First-principles data

With one-shot HSE06 on r²SCAN+rVV10 orbitals and geometries, we obtain for a free-standing brookite TiO2 nanosheet with (010) faces and 6 cation layers (5 adsorbed H2O per face per 47 Å² surface unit cell, indices based on a 9.2 × 5.4 × 5.1 Å unit cell) (remark: not checked against measurements; some molecules are loosely bound and turn easily; sensitive to the arrangement of H) an ionisation energy minus that of the adsorbate-free film (taken from the bulk valence band edge, mean of both sides) of -0.33 eV.

Calculations on a substrate-free HfO2 film with a thickness of 8 cation layers, cut parallel to the (101) plane of the polar Pca21 crystal (1×2 slab, polar c axis, 1 added F⁻ at the positive face and as many F on O sites at the negative face per 73 Å² cell) with one-shot HSE06 on r²SCAN+rVV10 orbitals and geometries (remark: not checked against measurements; the bare film is only metastable) yield an ionisation energy minus that of the adsorbate-free film (taken from the bulk valence band edge, mean of both sides) of 0.39 eV.

Calculations on a free-standing (-111) film of 3 cation layers cut from monoclinic (P21/c) ZrO2 (with 4 H2O taken up on each face per 44 Å² cell) with one-shot HSE06 on r²SCAN+rVV10 orbitals and geometries (remark: not checked against measurements; some molecules are loosely bound and turn easily; sensitive to the arrangement of H) yield an ionisation energy minus that of the adsorbate-free film (taken from the bulk valence band edge, mean of both sides) of -1.54 eV.